At the r2SCAN+rVV10 level, the (20-1) surface of VSe2I2 (C2/m) (remark: perhaps lowered by a distortion) shows an E_surf of 0.26 J/m2.

According to r2SCAN+rVV10, the (112̄2) surface of trigonal Pb₂CdBr₆ (lead cadmium bromide) (#162) (remark: perhaps lowered by a distortion) has an E_surf of 0.22 J/m2.

According to DFT (r2SCAN), the (011) surface of orthorhombic FeCo₂B (iron cobalt boride) (#62) has an E_surf of 2.67 J/m2.

At the DFT (r2SCAN) level, a (145̄0)-oriented rhombohedral La-Au compound La₃Au₄ surface (#148) shows an E_surf of 0.87 J/m2.

According to rev-vdW-DF2, a (101̄2)-oriented trigonal SbTe₂ surface (#164) has an E_surf of 0.36 J/m2.

According to DFT (r2SCAN), the (100) surface of monoclinic Cu₃In₃O₈ (copper indium oxide) (#14) (remark: may be polar) has an E_surf of 1.24 J/m2.

At the DFT (r2SCAN) level, the (210) surface of Pd4GaSi (Pnma) shows an E_surf of 1.43 J/m2.

According to r2SCAN+rVV10, the (001) surface of Bi5S7 (C2/m) has an E_surf of 0.33 J/m2.

According to DFT (r2SCAN), the (010) surface of orthorhombic Ba₃SnO₄ (barium tin oxide) (#31) has an E_surf of 0.40 J/m2.

According to DFT (r2SCAN), the (102) surface of stannite Cu2HgGeTe4 (I-42m) has an E_surf of 0.34 J/m2.

According to r2SCAN+rVV10, a (101̄2)-oriented trigonal GeSiTe₃ surface (#162) has an E_surf of 0.29 J/m2.

At the DFT (r2SCAN) level, the (110) surface of BaSrAuGe3 (Fmmm) shows an E_surf of 0.67 J/m2.

At the DFT (r2SCAN) level, a (023̄)-oriented triclinic Gd₈Al₇SiO₂₄ surface (#2) shows an E_surf of 1.45 J/m2.

At the r2SCAN+rVV10 level, a (111̄)-oriented monoclinic AgCuIn₂Te₂Se₂ surface (#5) (remark: perhaps lowered by a distortion) shows an E_surf of 0.43 J/m2.

According to DFT (r2SCAN), the (114) surface of TaMn3Pt12 (P4/mmm) has an E_surf of 1.88 J/m2.

According to r2SCAN+rVV10, the (100) surface of Se2O5 (P21/c) has an E_surf of 0.13 J/m2.